Simulation summary

When monoclinic Bi2AgSe4 (space group C2/m, #12) is calculated with r2SCAN+rVV10, the reflectivity (450 nm) is 45 %, the reflectivity (550 nm) is 39 %, the reflectivity (633 nm) is 35 % and the reflectivity (650 nm) is 34 %.
We ran r²SCAN on tetragonal Ag2Ba4O (space group I4/mmm, #139) and found that its reflectivity (450 nm) is 36 %, its reflectivity (550 nm) is 26 %, its reflectivity (633 nm) is 47 % and its reflectivity (650 nm) is 48 %.
When monoclinic IrLa6P2Se3 (space group C2/m, #12) is calculated with r2SCAN+rVV10, the reflectivity (450 nm) is 33 %, the reflectivity (550 nm) is 30 %, the reflectivity (633 nm) is 22 % and the reflectivity (650 nm) is 20 %.
When AgAl5 (space group P4/mmm) is calculated with r²SCAN, the reflectivity (450 nm) is 88 %, the reflectivity (550 nm) is 84 %, the reflectivity (633 nm) is 82 % and the reflectivity (650 nm) is 81 %.
We ran r²SCAN on tetragonal Rh4BaAs2 (space group P42/mnm, #136) and found that its reflectivity (450 nm) is 54 %, its reflectivity (550 nm) is 62 %, its reflectivity (633 nm) is 63 % and its reflectivity (650 nm) is 63 %.
We ran r²SCAN on BaCaGa2Al2 (space group P-3m1) and found that its reflectivity (450 nm) is 40 %, its reflectivity (550 nm) is 32 %, its reflectivity (633 nm) is 46 % and its reflectivity (650 nm) is 47 %.
We ran r²SCAN on orthorhombic InCo2Sc2 (space group Cmmm, #65) and found that its reflectivity (450 nm) is 50 %, its reflectivity (550 nm) is 50 %, its reflectivity (633 nm) is 50 % and its reflectivity (650 nm) is 51 %.
We ran r2SCAN+rVV10 on BaGa2Sb2 (space group R-3m) and found that its reflectivity (450 nm) is 45 %, its reflectivity (550 nm) is 45 %, its reflectivity (633 nm) is 46 % and its reflectivity (650 nm) is 46 %.
When Pd4Au3Al2 (space group C2/m) is calculated with r²SCAN, the reflectivity (450 nm) is 49 %, the reflectivity (550 nm) is 58 %, the reflectivity (633 nm) is 62 % and the reflectivity (650 nm) is 63 %.
When orthorhombic Ag6NiMg5 (space group Immm, #71) is calculated with r²SCAN, the reflectivity (450 nm) is 73 %, the reflectivity (550 nm) is 68 %, the reflectivity (633 nm) is 78 % and the reflectivity (650 nm) is 79 %.
When Ba4AgTe3 (space group Pmmm) is calculated with r2SCAN+rVV10, the reflectivity (450 nm) is 31 %, the reflectivity (550 nm) is 24 %, the reflectivity (633 nm) is 19 % and the reflectivity (650 nm) is 18 %.
We ran r²SCAN on monoclinic Al7Pt4Ca3 (space group C2/m, #12) and found that its reflectivity (450 nm) is 61 %, its reflectivity (550 nm) is 62 %, its reflectivity (633 nm) is 66 % and its reflectivity (650 nm) is 67 %.
When tetragonal GaRuSc2 (space group P4/mmm, #123) is calculated with r²SCAN, the reflectivity (450 nm) is 49 %, the reflectivity (550 nm) is 50 %, the reflectivity (633 nm) is 55 % and the reflectivity (650 nm) is 56 %.
We ran r²SCAN on cubic ZnZr3N (space group Pm-3m, #221) and found that its reflectivity (450 nm) is 58 %, its reflectivity (550 nm) is 50 %, its reflectivity (633 nm) is 52 % and its reflectivity (650 nm) is 50 %.
When orthorhombic Zr2SrN3 (space group Immm, #71) is calculated with r²SCAN, the reflectivity (450 nm) is 23 %, the reflectivity (550 nm) is 21 %, the reflectivity (633 nm) is 19 % and the reflectivity (650 nm) is 19 %.
When tetragonal AgPd14Zr (space group P4/mmm, #123) is calculated with r²SCAN, the reflectivity (450 nm) is 60 %, the reflectivity (550 nm) is 62 %, the reflectivity (633 nm) is 67 % and the reflectivity (650 nm) is 68 %.